Calculated properties

Pd5SnGe [P4/mmm, tetragonal]; PBEsol; density of states N(E) averaged over approximately EF ± 0.2 eV: 0.166 states/eV per atom; Voigt–Reuss–Hill shear modulus: 67.90 GPa; Young's modulus (Voigt–Reuss–Hill average): 180.4 GPa; elastic tensor component C11: 243.4 GPa; elastic tensor component C12: 149.3 GPa; elastic tensor component C13: 134.8 GPa
CaIrGaSi [R3m, rhombohedral]; r²SCAN; density of states N(E) averaged over approximately EF ± 0.2 eV: 0.469 states/eV per atom; average Fermi velocity: 6.449 10⁵ m/s; intraband plasma frequency ωp (isotropic average): 5.424 eV; Drude ħω_p (ab-plane component): 5.894 eV; ωp ∥ c: 4.332 eV; directionally averaged resistivity–mean free path product: 12.00 10⁻¹⁶ Ω m²
LaCeIr2Ga6 [Amm2, orthorhombic], ε_biax = -1% in the (001) plane; PBEsol; density of states N(E) averaged over approximately EF ± 0.2 eV: 0.928 states/eV per atom; energy relative to the unstrained structure: 1.081 meV per atom; mean biaxial stress (tension positive): -1.046 GPa
Be5Cu [F-43m, cubic]; OFR2; density of states N(E) averaged over approximately EF ± 0.2 eV: 0.157 states/eV per atom
Sc3C2 [R-3c, rhombohedral]; AM05; density of states N(E) averaged over approximately EF ± 0.2 eV: 0.715 states/eV per atom
AuInSe2 [R3m], on the lattice of TlInSe2; HLE17; density of states N(E) averaged over approximately EF ± 0.2 eV: 0.264 states/eV per atom; average Fermi velocity: 3.236 10⁵ m/s
PdNiGe [P4/nmm, tetragonal], under uniaxial strain of +0.5% in the [110] direction; TASK; density of states N(E) averaged over approximately EF ± 0.2 eV: 0.151 states/eV per atom
CaYPdAg [F-43m, cubic]; TPSS; density of states N(E) averaged over approximately EF ± 0.2 eV: 0.642 states/eV per atom; average Fermi velocity: 6.243 10⁵ m/s
Li5Cu3 [P4/mmm, tetragonal]; r2SCAN+D3(BJ); density of states N(E) averaged over approximately EF ± 0.2 eV: 0.352 states/eV per atom
MgLaCuZn [F-43m, cubic], constrained to the MgScCuZn lattice; rev-vdW-DF2; density of states N(E) averaged over approximately EF ± 0.2 eV: 0.317 states/eV per atom; average Fermi velocity: 5.254 10⁵ m/s
TaAu2Al [P63/mmc, hexagonal], constrained to the ZrAu2Al lattice; PBEsol; density of states N(E) averaged over approximately EF ± 0.2 eV: 0.502 states/eV per atom
1T-palladium diselenide, under uniaxial strain of +1% in the [0001] direction; WC; density of states N(E) averaged over approximately EF ± 0.2 eV: 0.415 states/eV per atom; average Fermi velocity: 4.993 10⁵ m/s
fluorite-type cobalt disilicide [Fm-3m, cubic], ε_biax = -1% in the (001) plane; WC; density of states N(E) averaged over approximately EF ± 0.2 eV: 0.342 states/eV per atom; average Fermi velocity: 7.471 10⁵ m/s
W2TaMo3 [Cmm2, orthorhombic], constrained to the Ti2TaMo3 lattice; LDA; density of states N(E) averaged over approximately EF ± 0.2 eV: 0.493 states/eV per atom
primitive-mixed CuAu copper zinc tin sulphide; AM05; density of states N(E) averaged over approximately EF ± 0.2 eV: 0.079 states/eV per atom; total energy with respect to the I-4 structure: 5.47 meV per atom
Nb4Pt [R-3m, rhombohedral]; r²SCAN; density of states N(E) averaged over approximately EF ± 0.2 eV: 1.008 states/eV per atom